According to DFT (PBE), Li6O6Te (R-3, no. 148) (+3.6% biaxial strain in the (0001) plane, other dimensions held) (remark: doubtful) has a directionally averaged hole effective mass (harmonic mean) of 6.364 m_0 and a strain energy per atom of 13.03 meV/atom.

According to DFT (PBE), Ag2TaNbO6 (R3) (+3% biaxial strain in the (0001) plane) (remark: doubtful) has a directionally averaged hole effective mass (harmonic mean) of 2.267 m_0.

At the DFT (PBE) level, alpha-Si3N4 (P31c) (remark: doubtful) shows a directionally averaged hole effective mass (harmonic mean) of 1.408 m_0.

At the revTPSS level, HfO8SiTi2 (Pmm2, no. 25) shows a directionally averaged hole effective mass (harmonic mean) of 1.862 m_0.

According to DFT (PBEsol), PbSnF2Br2 (P4mm) has a directionally averaged hole effective mass (harmonic mean) of 1.379 m_0.

At the DFT (PBEsol) level, Ca6PSbCl6 (P4/mmm) shows a directionally averaged hole effective mass (harmonic mean) of 0.372 m_0.

At the revTPSS level, β-Mg3As2 (P-3m1) (+2% biaxial strain in the (10-10) plane) shows a directionally averaged hole effective mass (harmonic mean) of 0.192 m_0, a strain energy per atom of 4.404 meV/atom and a ⟨σ∥⟩ (tension positive) of 1.623 GPa.

According to DFT (PBE), Sr2MgWO6 (Fm-3m) (at 2 GPa) (remark: doubtful) has a directionally averaged hole effective mass (harmonic mean) of 1.385 m_0.